r2SCAN predicts that GaZn4Ba5 (P4/mmm) has a ΔEf of -0.20 eV/atom.
r2SCAN predicts that a neutral Sn monovacancy in ordered ZnSn0.5Si0.5N2 (I-4) (40 atoms/cell) has a total spin magnetic moment of the cell of 4 Bohr magnetons and a largest atomic spin magnetic moment of 0.605 Bohr magnetons.
r2SCAN predicts that the (11-20) surface plane of SnInCu6 (P-6m2) (d_slab = 13.6 Å) has an E_vac − EF of 4.39 eV.
r²SCAN+SOC predicts that the (010) surface plane of Al2AuTi3 (Cmmm) (d_slab = 11.7 Å) has a surface energy γ of 1.93 J m⁻².